Simulation summary

Task: estimate the PBEsol result for Y3SiGeF [Pmm2] (1 + 1 superlattice).
Answer: mean distance from Ge to its 8 nearest neighbours 3.023 Å